Simulation summary

amorphous Ga2O3, O atom (bonded to 3 Ga; 3.03 Å from the defect) at an O vacancy holding one H (charge +1; as H on metal; the missing O was bonded to 3 Ga; nearest metals Ga at 1.9 Å, Ga at 2.0 Å, Ga at 2.4 Å, Ga at 2.8 Å and Ga at 3.6 Å)
functional: r²SCAN
remark: such values missed their lab check; a learned potential made the glass
¹⁷O quadrupolar coupling constant C_Q: 7.36 MHz
η$_Q$: 0.50

orthorhombic TiSi$_2$ (titanium disilicide) (space group Cmcm), $\mathrm{Sb_{Ti}}$ center
functional: r²SCAN
remark: not checked against measurements
Sb impurity formation energy, referenced to bulk Sb and bulk Ti: 6.74 eV

Pt_3 cluster on TiN(111) with F at 100% of the next-layer N sites, lowest-energy isomer located, incl. any surface reaction
functional: GGA-PBEsol
remark: the same calculation in r2SCAN+rVV10 missed its lab check; it reacts with the surface, and a lower structure may well be missing; an idealized termination
energy per atom to break the cluster up completely into isolated adatoms on the surface: 1.06 eV
energy per atom relative to the bulk metal: 1.40 eV

bare monoclinic ZrO2(-111), Si atom (in C3H9OSi; bonded to O and 3 C) of reacted SiMe3(OH) (split into C3H9OSi (on Zr) and H (on O)), coverage 0.75 per nm²
functional: r2SCAN ΔSCF on r2SCAN+rVV10 geometries
remark: not checked against measurements; other products may be lower
core-level Si 2p3/2 binding-energy shift (relative to Si bonded to O and 3 C in gaseous SiMe3(OH)): -1.06 eV
initial-state part of the Si 2p3/2 shift (relative to Si bonded to O and 3 C in gaseous SiMe3(OH)): 0.18 eV
final-state (screening) part of the Si 2p3/2 shift (relative to Si bonded to O and 3 C in gaseous SiMe3(OH)): -1.24 eV

fluorinated (101) surface of anatase TiO$_2$ carrying 5.2 terminal (singly bonded) and 5.2 bridging F per nm², O atom (bonded to H and C, and to Ti of the surface; donating an H bond to F) of intact adsorbed acetylacetone (enol), at a coverage of 0.86/nm²
functional: r2SCAN ΔSCF on r2SCAN+rVV10 geometries
remark: not checked against measurements; a bond of the surface opens
oxygen 1s core-level binding-energy shift relative to O bonded to H and C in gaseous Hacac: 1.88 eV
initial-state part of the O 1s shift (relative to O bonded to H and C in gaseous Hacac): 3.24 eV
final-state (screening) part of the O 1s shift (relative to O bonded to H and C in gaseous Hacac): -1.36 eV

amorphous In-Zn oxide (In:Zn = 1:1), Zn atom (neighbours O at 1.93, 1.97 and 2.06 Å; H at 1.70 Å; nearest metal Zn at 2.79 Å; 1.7 Å from the defect) at an O vacancy holding two H (charge +2; as one H on metal and a hydroxyl; the missing O was bonded to 2 In and 2 Zn; nearest metals Zn at 1.9 Å, In at 2.1 Å, Zn at 2.6 Å, In at 3.0 Å and In at 3.6 Å)
functional: HSE06 ΔSCF on r2SCAN geometries
remark: not checked against measurements; a learned potential made the glass; without the cell's charged background, about 0.2 eV higher per unit of positive charge
Zn 2p core-level shift (CLS) from the mean Zn binding energy in the pristine film: 0.19 eV

a-In-Ga-O (cation ratio In:Ga = 3:1), O atom (bonded to 3 In and 1 Ga; 3.44 Å from the defect) at an O vacancy (charge +2; the missing O was bonded to 3 In and 1 Ga; nearest metals In at 2.1 Å, Ga at 2.4 Å, In at 2.5 Å, In at 2.7 Å and Ga at 3.3 Å)
functional: HSE06 on r2SCAN geometries
remark: such values missed their lab check; a learned potential made the glass
¹⁷O quadrupolar coupling constant C_Q: 3.57 MHz

Ga-substituted cubic ZnS (F-43m) ([Ga] = 4.0×10²⁰ cm⁻³, 1.56% of Zn sites), periodically repeated neutral dopants, lattice constants fixed at the undoped r2SCAN values, no SOC
functional: r²SCAN
remark: not checked against measurements; the conduction band edge is ill-defined
doping-induced conduction band edge shift ΔE$_c$ for the lowest split level (majority spin): -0.378 eV
fraction of the majority-spin conduction-band-edge spectral weight in the lowest of its split levels: 38 %
ΔE on doping (2nd-lowest sublevel of the split CB edge, majority spin): 0.166 eV
spectral weight of the second-lowest CBM-derived level (majority spin): 61 %

atomic Cl adsorbed on Ru/Si-terminated CsCl-type RuSi(110) precovered with 6.2 CO per nm², in-plane cell area 0.97 nm²
functional: rev-vdW-DF2
remark: this method missed its lab check on clean surfaces; the surface itself rearranges
adsorption energy E$_{ads}$ (negative = bound): -3.01 eV
change in adsorption energy relative to the clean surface (positive = weaker binding): 0.03 eV

gaseous Zr(OMe)4(NH3), name: amminetetramethoxozirconium
functional: G0W0@ωB97X-D3(BJ)//ωB97X-D3(BJ)
remark: not checked against measurements
BE of occupied level 7 (levels counted from the highest, degeneracies grouped): 14.7 eV
BE of occupied level 8 (levels counted from the highest, degeneracies grouped): 14.8 eV
BE of occupied level 9 (levels counted from the highest, degeneracies grouped): 15.0 eV
BE of occupied level 10 (levels counted from the highest, degeneracies grouped): 15.0 eV
BE of occupied level 11 (levels counted from the highest, degeneracies grouped): 15.2 eV
BE of occupied level 12 (levels counted from the highest, degeneracies grouped): 17.5 eV

amorphous In-Ga-Zn-O (In:Ga:Zn = 4:1:1), O atom (bonded to 2 In and 1 Zn; 3.49 Å from the defect) at interstitial H (charge -1; as H on metal; nearest metals In at 1.8 Å, Zn at 2.0 Å, In at 2.6 Å, Ga at 3.0 Å and Ga at 3.2 Å)
functional: HSE06 on r2SCAN geometries
remark: such values missed their lab check; a learned potential made the glass; usually not the lowest form at this charge
¹⁷O quadrupolar coupling constant C_Q: 5.82 MHz

AlN (space group P63mc), S on N's site at the threading screw (c-type) dislocation, Burgers vector [0001], line along [0001], lowest core structure found, one defect per 10.0 Å of line
functional: r²SCAN
d$_{NN}$(S) at the dislocation core, q = +1: 2.40 angstrom
Löwdin Q(S), core site, charge state +1: -0.23 e
separation between the most favourable binding site and the centre of the dislocation core in charge state +1: 1.8 angstrom
percentage excess in Voronoi volume, in the pristine core, at its preferred site in charge state +1: 24.5 %

α-cristobalite SiO2(101) with 4.9 single silanols per nm², band of the Hf-O stretch of OH bonded to Hf (mixed with the bend of OH bonded to Hf; the higher in wavenumber of 2 such; one mode per cell) at the reacting site before the step Hf-O-H* + ZrCl4 → Hf-O-ZrCl3* + HCl (earlier: HfCl4 binds at O-H and loses Cl as HCl, then H2O replaces the grafted group's Cl with OH, releasing HCl (three times)), 1.6 nm² cell
functional: GGA-PBEsol
remark: such values missed their lab check in r2SCAN+rVV10; less sure, as it couples to atoms that were held
harmonic wavenumber: 618 1/cm

HCOO adsorbed on Ru(0001) precovered with 1.3 hfac per nm², 1.59 nm² cell, hfac: hexafluoroacetylacetonate
functional: rev-vdW-DF2
remark: this method missed its lab check on clean surfaces; the clean surface's cell may differ in width
change in adsorption energy relative to the clean surface (positive = weaker binding): -0.12 eV

wurtzite Al0.67Sc0.33N with Zn on 4.17% of the cation sites and Si on 4.17% of the cation sites, stress-free, one quasi-random Al28Sc16Si2Zn2N48 cell, uniform polarization reversal through the layered hexagonal structure
functional: GGA-PBEsol
remark: the same calculation in r2SCAN+rVV10 missed its lab check; real films switch at far lower fields
forward intrinsic coercive field (maximum-slope estimate from the switching path): 8.9 MV/cm
E$_c$,int from the path's maximum slope, backward direction: 8.9 MV/cm

hexagonal wurtzite Al$_{0.86}$Sc$_{0.14}$N(0001) slab between the N-terminated (111) surfaces of two TaN electrodes shorted together, film thickness 8 cation planes, less abundant cation ordered in zigzag chains, rock-salt-structured TaN strained in-plane to match the film, atomically sharp interfaces, single-domain state
functional: RPBE on r2SCAN+rVV10 geometries
remark: the same calculation in HSE06 missed its lab check; an electrode reconstructed
electron Schottky barrier height with polarization pointing away from the interface: 2.16 eV
E$_C$ − E$_F$ at the interface that the polarisation points towards: 2.08 eV
hole barrier height for polarization directed away from the interface: 1.33 eV
φ$_{Bp}$ at the interface where P points from the film into the electrode: 1.41 eV

wurtzite ZnO doped with Ce (2.08% of cation sites), charge-compensated by cation vacancies (2.08% of cation sites), fully relaxed, single Zn$_{46}$CeO$_{48}$ SQS
functional: LDA
remark: not checked against measurements
squared thickness-mode coupling factor k_t²: 8.3 %

step Ir(CH$_2$CHCH$_2$)$_3$* + O* → Ir(CH$_2$CHCH$_2$)$_2$(CH$_2$CCH$_2$)* + OH* on Ir(211) with a preadsorbed O coverage of 7.7 nm⁻², in-plane cell area 1.82 nm²
functional: rev-vdW-DF2
remark: this method missed its lab check on clean surfaces' barriers; the surface itself rearranges; the layer rearranges into a higher form than its reference, and a lower one may exist
activation energy relative to the separately adsorbed reactants: 0.86 eV

GaAl7N8 (space group Cm), Au on Ga's site, an ordered alloy
functional: r²SCAN
Bader charge on Au for defect charge state q = +2: 0.80 e
Bader charge on Au for defect charge state q = +1: 0.66 e
Bader charge on Au for defect charge state q = 0: 0.50 e
Bader charge on Au for defect charge state q = -1: 0.28 e
Bader charge on Au for defect charge state q = -2: 0.01 e

rocksalt magnesium monoxide, $\mathrm{Li_{Mg}}$–$\mathrm{Li_{Mg}}$ pair, charge 0, S = 1, approximately D2h symmetry
functional: PBEsol on HSE06 geometries
remark: HSE06, which gave the structure, may spread the hole too far; not a gapped ground state in this method
combined contribution of all lithium atoms to the net spin magnetisation: 0.00 electrons
combined contribution of all magnesium atoms to the net spin magnetisation: -0.02 electrons
combined contribution of all oxygen atoms to the net spin magnetisation: 2.03 electrons

bare buckled-dimer Ge(100), p(2×2) cell, following sulfur adsorption to 12.5 × 10¹⁴ cm⁻², reaction H2S(g) → S(surface) + H2(g), surface area of 1.28 nm² per cell
functional: rev-vdW-DF2//r2SCAN+rVV10
remark: r2SCAN+rVV10 missed its lab check on metals; a rebuilt layer, which a real surface needn't reach
integral reaction energy at this coverage, averaged from zero coverage: -0.68 eV

orthorhombic strontium bismuth tantalum oxide (space group Cmc2$_1$), $\mathrm{Ag_{i}}$ center, at the chemical-potential limit giving the lowest formation energy, Δμ(Ag) = 0 eV (elemental reference)
functional: r2SCAN with HSE06 band edges
remark: a lower state may be missing; not checked against measurements
formation energy (charge +3, Fermi level at VBM): -2.52 eV
formation energy (charge +2, Fermi level at VBM): -1.33 eV
formation energy (charge +1, Fermi level at VBM): -0.11 eV
E$_{form}$ (E$_F$ at midgap): 1.77 eV

isolated slab with 6 metal-atom layers built from bulk P21/c HfO$_2$ in the (001) orientation, 2×1 cell, bare, 1 Ti_Hf per 53 Å² cell, dopants in the outermost cation layer
functional: r2SCAN+rVV10
remark: this method missed its lab check; includes a lasting rearrangement of the host
titanium segregation energy E$_{seg}$ (zero at mid-film, negative = more stable): -0.856 eV per Ti

NH$_2$/NH-terminated β-Si$_3$N$_4$(0001) (6.0 NH$_2$ nm⁻², 6.0 NH nm⁻²), band of the bend of CH bonded to two C (the 6th highest in wavenumber of 9 such; one mode per cell) at the reacting site after the step N-H* + SiPh(OMe)3 → N-SiPh(OMe)2* + MeOH, in-plane cell area of 1.5 nm²
functional: rev-vdW-DF2
remark: not checked against measurements; the product may have lower forms
I$_{IR}$ per cell (E ⊥ surface): 0.1 km/mol